the first transition state in the aqueous cleavage of the Si-H bond of SiH(GeH3)2-H (a cluster model of SiGe) by OH⁻, 3 further explicit waters, etchant at 1 mol/L, associative path; at this point: Si-O forms by ωB97M-V/SMD//B3LYP-D4 -> Si-H Wiberg bond order (bond to the leaving group) 0.85, intrinsic atomic orbital charge on the central Si 0.37 e, intrinsic atomic orbital charge on the leaving H -0.23 e, Si-O Wiberg bond order (forming bond) 0.16